First-principles data

Task: estimate the transition-state theory on HSE06-D3(BJ)//r2SCAN+rVV10 result for MoOCl4 adsorbed on a full inhibitor layer of trimethoxy(propyl)silane (bound by Si(nPr)(OMe)3 + H* → SiC5H13O2* + CH4O; 2.8 per nm²), less one molecule per cell, on non-crystalline SiO2 with 4.1 surface OH groups per square nanometer (cell footprint 1.45 nm²) (remark: not checked against measurements; one patch of a glass that a learned potential made; the slab has a lower form; with estimated vibrations).
Answer: Arrhenius parameter E_a of molecular desorption at 400 °C 0.95 eV, log10 k_des (k_des in s⁻¹) for desorption of the intact molecule at 250 °C 7.4, log10 k_des (k_des in s⁻¹) for desorption of the intact molecule at 400 °C 9.5 and log10 k_des (k_des in s⁻¹) for desorption of the intact molecule at 550 °C 10.8

Task: estimate the transition-state theory on optB88-vdW//r2SCAN+rVV10 result for MoCl5 adsorbed on a full inhibitor layer of 1,2,4-triazole (bound by triazole + OH* → C2H2N3* + H2O; 2.7 per nm²) on amorphous Al2O3 with 7.2 OH per nm² (1.11 nm² cell) (remark: not checked against measurements; one patch of a glass that a learned potential made; the slab has a lower form; with estimated vibrations).
Answer: Arrhenius parameter E_a of molecular desorption at 400 °C 1.75 eV, log10 k_des (k_des in s⁻¹) for desorption of the intact molecule at 250 °C 0.9, log10 k_des (k_des in s⁻¹) for desorption of the intact molecule at 400 °C 4.7 and log10 k_des (k_des in s⁻¹) for desorption of the intact molecule at 550 °C 7.1

Task: estimate the transition-state theory on optB88-vdW//r2SCAN+rVV10 result for H2O adsorbed on a full inhibitor layer of hexamethyldisilazane (bound by SiMe3(NHSiMe3) + H* → SiC3H9* + SiC3H11N; 2.5 per nm²) on non-crystalline HfO2 with 6.7 surface OH groups per square nanometer (cell footprint 1.19 nm²) (remark: r2SCAN+rVV10 missed its lab check on layers' densities and losses; one patch of a glass that a learned potential made).
Answer: Arrhenius parameter E_a of molecular desorption at 250 °C 0.84 eV, log10 k_des (k_des in s⁻¹) for desorption of the intact molecule at 150 °C 6.5, log10 k_des (k_des in s⁻¹) for desorption of the intact molecule at 250 °C 8.4, log10 k_des (k_des in s⁻¹) for desorption of the intact molecule at 350 °C 9.7 and log10 k_des (k_des in s⁻¹) for desorption of the intact molecule at 450 °C 10.6

Q: What does transition-state theory on r2SCAN+rVV10 give for tetrakis(dimethylamido)hafnium adsorbed on a full inhibitor layer of aniline (bound by aniline → C6H6N* + ½ H2; 1.9 per nm²) on bare ruthenium(0001) (cell footprint 1.57 nm²) (remark: not checked against measurements; with estimated vibrations)?
A: The Arrhenius parameter E_a of molecular desorption at 250 °C is 1.23 eV, the log10 of the prefactor of molecular desorption in s⁻¹ at 250 °C is 23.6, the log10 k_des (k_des in s⁻¹) for desorption of the intact molecule at 150 °C is 8.9 and the log10 k_des (k_des in s⁻¹) for desorption of the intact molecule at 250 °C is 11.7.

Task: estimate the transition-state theory on r2SCAN+rVV10 result for tetrakis(dimethylamido)hafnium adsorbed on a full inhibitor layer of (dimethylamino)trimethylsilane (bound by SiMe3(NMe2) + H* → SiC3H9* + C2H7N; 2.0 per nm²), less one molecule per cell, on β-Si3N4(0001) surface terminated with 6.0 OH nm⁻² and 6.0 NH nm⁻² (cell footprint 1.50 nm²) (remark: not checked against measurements; the slab has a lower form; with estimated vibrations).
Answer: Arrhenius parameter E_a of molecular desorption at 250 °C 1.32 eV, log10 of the prefactor of molecular desorption in s⁻¹ at 250 °C 19.8, log10 k_des (k_des in s⁻¹) for desorption of the intact molecule at 150 °C 4.1, log10 k_des (k_des in s⁻¹) for desorption of the intact molecule at 250 °C 7.1 and log10 k_des (k_des in s⁻¹) for desorption of the intact molecule at 350 °C 9.2

Task: estimate the transition-state theory on optB88-vdW//r2SCAN+rVV10 result for MoF6 adsorbed on a full inhibitor layer of 3-hexyne (bound by hexyne → C6H9* + ½ H2; 3.4 per nm²) on bare W(110) (1.48 nm² cell) (remark: not checked against measurements; each molecule is taken to wait as the bound ion; the adsorbed precursor is ionized, so this holds only at about one per cell; with estimated vibrations).
Answer: Arrhenius parameter E_a of molecular desorption at 400 °C 1.15 eV, log10 k_des (k_des in s⁻¹) for desorption of the intact molecule at 250 °C 4.2, log10 k_des (k_des in s⁻¹) for desorption of the intact molecule at 400 °C 6.7 and log10 k_des (k_des in s⁻¹) for desorption of the intact molecule at 550 °C 8.2